First-principles data

CsK2Cu3As2 (R-3m, #166) / DFT (PBEsol) (remark: doubtful) / static dielectric constant 12.7
Li4OBr2 (I4/mmm) / DFT (PBEsol) / static dielectric constant 12.2
NaLiBeS2 (Ima2, #46) / r2SCAN meta-GGA / static dielectric constant 15.0
InGaSTe2 (Cc, #9), -1.5% biaxial strain in the (001) plane / r2SCAN+D3(BJ)-ATM / static dielectric constant 11.8
MgO (P42/mnm, #136) / r2SCAN meta-GGA / static dielectric constant 5.4 [measured: MgO (cubic, Fm-3m): static permittivity = 10]
CaV2O6 (C2/m, #12) / DFT (PBEsol) / static dielectric constant 11.1 [measured: static permittivity = 10.2 (monoclinic, ceramic, microwave frequency, 95.5% dense)]
Cu2Al2Se3S (C2, #5) / DFT (PBEsol) (remark: doubtful) / static dielectric constant 9.9
Mg2SiO4 (P-3m1), +2.4% uniaxial strain along [1-100] / r2SCAN meta-GGA / static dielectric constant 8.1 [measured: unstrained Mg2SiO4 (forsterite, Pnma): static permittivity = 6.2 (298 K)]
Y2SeH4 (R-3m), on the lattice of Y2SH4 / r2SCAN meta-GGA / static dielectric constant 15.3
NaZnTeH (R-3m, #166) / r2SCAN+D4 / static dielectric constant 10.7
GaAl2As3 (Pmn21, #31) / DFT (PBEsol) (remark: doubtful) / static dielectric constant 12.7
LaWN3 (Pmc21, #26), on the lattice of YWN3 / r2SCAN meta-GGA / static dielectric constant 26.2
Ba2SrWO6 (Fm-3m, #225), on the lattice of Ba2SrSeO6 / r2SCAN meta-GGA / static dielectric constant 41.0
PtGeS (P213, #198) / DFT (PBEsol) / static dielectric constant 24.1
Sr2Ca4Te5Se (C2/m, #12) / DFT (PBEsol) / static dielectric constant 12.6
Sr4OSe3 (R-3m) / DFT (PBEsol) (remark: doubtful: differences from other cells or methods may come from unequal k-meshes, smearings or other settings) / static dielectric constant 24.8
Mg2Zn2CdS2Te3 (Cm, #8) / r2SCAN meta-GGA / static dielectric constant 9.2
Sc2PbZrO6 (R3, #146) / r2SCAN meta-GGA / static dielectric constant 27.3
Rb3AuI2 (Immm, #71) / DFT (PBEsol) / static dielectric constant 5.9
RbSrCO3F (P-6m2, #187), -1% biaxial strain in the (10-10) plane / r2SCAN meta-GGA / static dielectric constant 6.9
AgGaSe2O8 (C2/m), -3% biaxial strain in the (001) plane / r2SCAN meta-GGA / static dielectric constant 9.0
Ca4Mg2Sb3As (Cm, #8), on the lattice of Sr4Mg2Sb3As / DFT (PBEsol) (remark: doubtful) / static dielectric constant 21.2
KBaSeI (P4/mmm, #123) / DFT (PBEsol) / static dielectric constant 11.0
FrKF2 (R-3m, #166), -3.6% biaxial strain in the (0001) plane, other dimensions held / DFT (PBEsol) / static dielectric constant 7.5
NaMg2AlS4 (I-42m, #121), -2.4% biaxial strain in the (100) plane / r2SCAN+D3(BJ) / static dielectric constant 6.3
Ga2Te5 (I4/m, #87) / r2SCAN meta-GGA / static dielectric constant 21.6
wurtz-stannite Ag2CdSiS4, +2.4% biaxial strain in the (010) plane, other dimensions held / r2SCAN meta-GGA / static dielectric constant 9.5
BaMg2O3 (Immm), at 12 GPa / r2SCAN+D3(BJ) / static dielectric constant 11.7
CsKC8N6 (Cm) / r2SCAN meta-GGA / static dielectric constant 3.8
K2GaScO4 (P2/m, #10) / DFT (PBEsol) / static dielectric constant 16.1
Ag2Hg2P2Se3S5 (P1, #1) / DFT (PBEsol) (remark: doubtful) / static dielectric constant 14.0
Ga2Te3 (I41md, #109), -0.75% biaxial strain in the (001) plane / r2SCAN meta-GGA / static dielectric constant 9.3